DFT results

| compound | system | theory | remark | thermochemical threshold E_th(0 K) [eV] |
|---|---|---|---|---|
| the gas-phase dissociative ionization e⁻ + Co(vtms)(CO)(NO) → Co(CO)(NO) + SiMe3(vinyl)⁺ + 2 e⁻ | vtms: vinyltrimethylsilane | r2SCAN-D4//ωB97X-D3(BJ) | not checked against measurements | 10.74 |